Calculated properties

Calculations on the reaction Rh(CH2CHCHCH2)(Cp)* → Rh(Cp)* + CH2CHCHCH2* on Rh(111) precovered with 7.6 CO per nm² (1.57 nm² cell) with r²SCAN+rVV10//rev-vdW-DF2 (remark: the same calculation in rev-vdW-DF2 missed its lab check on clean surfaces' barriers; an adsorbate's ring lies on the surface, and has nearly left its metal; a lower path may have been missed; DFT didn't follow the whole path; the slab's lower magnetic state isn't used) yield a forward barrier Ea,fwd, referenced to the adsorbed reactant of 1.12 eV.
With rev-vdW-DF2, we obtain for the decomposition of surface-bound (CH3)2NNH2 to surface-bound CH3N(CH2)NH2 and H on Mo(110) with 5.3 coadsorbed I atoms per nm² (1.12 nm² of surface per periodic cell) (remark: this method missed its lab check on clean surfaces' barriers; the barrier may be too high, as the path starts above the reactants' lowest state) a forward barrier Ea,fwd, referenced to the adsorbed reactant of 0.86 eV and a change in apparent activation energy relative to the clean surface, both measured from the gas phase of 1.19 eV.